Calculated properties

trigonal K2PtC2 (P-3m1), under uniaxial strain of +1% in the [11-20] direction / DFT (PBE) (remark: doubtful) / hole effective mass m_h* harmonically averaged over directions 0.491 m_e
monoclinic Ga8Te3Se3S2 (Cm) / PBE+D3 / hole effective mass m_h* harmonically averaged over directions 0.214 m_e
trigonal InGa3Se3S (P3m1), 1.5 GPa / rev-vdW-DF2 / hole effective mass m_h* harmonically averaged over directions 0.153 m_e
monoclinic ordered GeS0.25Se0.75 (Pm) / rSCAN / hole effective mass m_h* harmonically averaged over directions 0.496 m_e
rhombohedral ScYO3 (R3c), under uniaxial strain of -0.75% in the [0001] direction / DFT (PBEsol) (remark: doubtful) / hole effective mass m_h* harmonically averaged over directions 1.560 m_e
GeSiO4 (P21/c), +0.75% uniaxial strain along [001] / PBE+D3 / hole effective mass m_h* harmonically averaged over directions 1.335 m_e
CuAu-ordered GaAlAs2 (P-4m2), +3% uniaxial strain along [100] / PBE+D3(BJ) / hole effective mass m_h* harmonically averaged over directions 0.172 m_e
WSSe, sheet, -1% biaxial strain in its plane / DFT (PBEsol) / hole effective mass m_h* harmonically averaged over directions 0.478 m_e / ΔE vs. the undeformed cell 3.445 meV/atom / mean normal membrane stress (tension positive) -1.757 N/m
orthorhombic Ba3HfSn2O9 (Cmmm) / DFT (PBEsol) (remark: doubtful) / hole effective mass m_h* harmonically averaged over directions 1.085 m_e
monoclinic Ga2AlBP4 (Cm) / r2SCAN meta-GGA / hole effective mass m_h* harmonically averaged over directions 0.266 m_e
tetragonal Sr3HfTi2O9 (P4/mmm) / DFT-LDA / hole effective mass m_h* harmonically averaged over directions 1.429 m_e
BaSnHf2O6 (P4/mmm), at 5 GPa / revPBE (remark: doubtful) / hole effective mass m_h* harmonically averaged over directions 1.446 m_e
tetragonal Sr2HfPbO6 (P4/mmm) / DFT (PBEsol) (remark: doubtful) / hole effective mass m_h* harmonically averaged over directions 0.567 m_e
tetragonal Ba2SnTiO6 (P4/mmm) / MS2 / hole effective mass m_h* harmonically averaged over directions 1.440 m_e
trigonal ordered Sn0.5Si0.5C (P3m1), ordered, space group P3m1, 38% unlike pairs / r2SCAN+rVV10 / hole effective mass m_h* harmonically averaged over directions 0.492 m_e
trigonal La2MoO6 (P-31m) / DFT (PBEsol) / hole effective mass m_h* harmonically averaged over directions 1.094 m_e / G_VRH 41.18 GPa / Hill-averaged Young's modulus 113.8 GPa / C11 241.0 GPa / C12 165.9 GPa
trigonal ordered GeSe0.5Te0.5 (P3m1), under uniaxial strain of -0.75% in the [11-20] direction / DFT (PBEsol) (remark: doubtful: the result may have an error that comes from the set-up or the analysis) / hole effective mass m_h* harmonically averaged over directions 0.105 m_e
monoclinic HfSn3S8 (C2/m), (100)-plane biaxial strain: +0.5% / PBE+D3(BJ) / hole effective mass m_h* harmonically averaged over directions 0.528 m_e / ΔE vs. the undeformed cell 0.470 meV/atom / average in-plane stress (σ_xx + σ_yy)/2 (tensile > 0) 0.721 GPa
rhombohedral Mg2GaIn3O8 (R-3m) / r2SCAN meta-GGA / hole effective mass m_h* harmonically averaged over directions 1.360 m_e
orthorhombic SrSnS3 (Pnma), +4.5% axial strain along [100] at fixed cross-section / PBE+D3(BJ) / hole effective mass m_h* harmonically averaged over directions 0.845 m_e / ΔE vs. the undeformed cell 10.25 meV/atom / uniaxial tensile stress (negative in compression) 2.916 GPa
orthorhombic GaAl2As3 (Imm2) / rev-vdW-DF2 / hole effective mass m_h* harmonically averaged over directions 0.183 m_e
trigonal bismuth scandate (P3m1) / rSCAN (remark: doubtful) / hole effective mass m_h* harmonically averaged over directions 0.520 m_e
Sb2S3 (C2/m), -4.5% uniaxial strain along [100] / PBE+D3(BJ) (remark: doubtful) / hole effective mass m_h* harmonically averaged over directions 0.305 m_e
trigonal Ba3Hf2SnO9 (P-3m1) / DFT (PBEsol) (remark: doubtful) / hole effective mass m_h* harmonically averaged over directions 1.105 m_e